Computed values

At the r²SCAN+D3(BJ)-ATM+SOC level, the (110) surface plane of Hf₂NbCN₂ [I4mm] (9.0 Å film) shows a calculated E_gap of 0.0 eV. According to MGGAC, the (100) surface plane of Ba₂SnBi₂ intermetallic [P4/mbm] (16.8 Å film) has a vacuum work function of 3.1 eV.